DFT results

Calculations on CaLuAgTe3 in R3m with DD-r2SCANH with spin-orbit coupling yield a calculated energy gap of 1.58 eV.
Calculations on SrMgMn3Te5 in C222_1 with DFT-r2SCAN yield a magnetic moment per atom of 0.00 μ_B/atom.
With DFT-r2SCAN, we obtain for Ba3CdTa2O9 in P-3m1 a shear modulus of elasticity of 74 GPa and a Young's modulus of 190 GPa.
With DFT-HSE06, we obtain for Cu4TiS4 in I-42m a cell volume per atom of 17.7 Å^3/atom.